Compound  Case  Theory  Remark  Mean change in the oxygen K-edge X-ray absorption onset energy of the same atom on introducing the defect (17 sites) [eV]  ΔE_onset (O K-edge XAS, same atom with defect minus without, min over 17 sites) [eV]  Chemical shift of the O K absorption edge onset relative to the same atom with no defect (top of the range over 17 sites) [eV]  O K-edge onset shift std. dev. (1σ, 17 sites) [eV]  O K-edge onset shift relative to the same atom without the defect, averaged over the 4 sites bonded to 1 In and 2 Ga [eV]  Shift of the onset of the O K-edge absorption (relative to the same atom without the defect, mean over the 3 sites where it's bonded to 1 In, 1 Ga and 1 Zn) [eV]
amorphous InGaZnO4 of low density (5.24 g/cm³)  O atom (of those within 4 Å) whose 1s level changes most at an O vacancy (charge 0)  r2SCAN with half a core hole  such values missed their lab check; a learned potential made the glass; some sites include a lasting rearrangement of the glass  -0.33  -0.86  0.65  0.38  -0.25  -0.28